{"formula": "bare Pd(111)", "case": "surface Pd atom (bonded to 9 Pd, and to 2 C of the adsorbate; 0.1 Å above the adsorbate-free surface's top heavy atom; one of 2 alike) beside intact adsorbed aniline, coverage 0.95 per nm²", "xc": "r²SCAN ΔSCF on r²SCAN+rVV10 geometries", "remark": "its lab check passed, but had no case like this", "core-level Pd 3d5/2 binding energy (from the Fermi level, calibrated to one measured line) [eV]": 335.72, "core-level Pd 3d5/2 binding-energy shift (relative to the substrate's own line) [eV]": 0.63, "initial-state part of the Pd 3d5/2 shift (relative to the substrate's own line) [eV]": 0.32, "final-state (screening) part of the Pd 3d5/2 shift (relative to the substrate's own line) [eV]": 0.31}